Calculations on AlTlGeS3 [No. 11] with r2SCAN with HSE06 band edges yield a Fermi-level limit for hole doping measured upward from the top of the valence band of -0.45 eV and an n-type doping limit below the CBM of 1.20 eV. Calculations on MgCs2Cl4 (001) [No. 62] (Cs termination above 2 Cl) with r2SCAN+rVV10 yield an outward displacement of the outermost Cs atoms relative to the slab centre of 0.00 Å.